Calculated properties

ferroelectric Pca2_1 Hf0.5Zr0.5O2(001) film sandwiched between Ti-terminated TiN(111) electrodes under short-circuit conditions, 8 cation planes thick, ordered alloy, rock-salt TiN strained to fit the film, abrupt single-domain model, polarization counted from cubic fluorite, polarized from bottom to top, with one O vacancy between cation planes 3 and 4 from the bottom, on a site that is fourfold in the bulk, one per 79 Å², neutral cell, planes counted from the interface that the polarization points away from
functional: r2SCAN+rVV10
remark: not checked against measurements; the film became distorted at an interface
Fermi-level-referenced band shift from the defect at cation plane 7: 0.00 eV
Fermi-level-referenced band shift from the defect at cation plane 8: 0.00 eV

ferroelectric Pca2_1 Hf0.5Zr0.5O2(001) film sandwiched between O-terminated RuO2(100) electrodes under short-circuit conditions, 8 cation planes thick, ordered alloy, rutile RuO2 strained to fit the film, abrupt single-domain model, polarization counted from cubic fluorite, polarized from bottom to top, with one O moved from the film's outermost layer into the electrode at the bottom interface, one per 79 Å², neutral cell, planes counted from the interface that the polarization points away from
functional: r2SCAN+rVV10
remark: not checked against measurements; the film became distorted at an interface
Fermi-level-referenced band shift from the defect at cation plane 7: -0.15 eV
Fermi-level-referenced band shift from the defect at cation plane 8: -0.07 eV